When gaseous WCl5(py)⁻ (triplet, anion of: pentachloro(pyridine)tungsten) is calculated with ωB97X-D3(BJ), the W partial atomic charge (Hirshfeld) is 0.35 e, the lowest Cl Hirshfeld atomic charge is -0.33 e, the highest net charge on an individual chlorine atom from Hirshfeld population analysis is -0.28 e, the net Hirshfeld charge of the pyridine ligand is 0.09 e, the unpaired spin population on tungsten from Hirshfeld analysis is 1.53 and the minimum Cl atomic spin population (Hirshfeld) is 0.06.

We ran ωB97X-D3(BJ) on gaseous W(CO)5(thf)⁻ (doublet, in loosely held pieces, anion of: pentacarbonyl(tetrahydrofuran)tungsten) and found that its W partial atomic charge (Hirshfeld) is -0.02 e and its unpaired spin population on tungsten from Hirshfeld analysis is 0.30.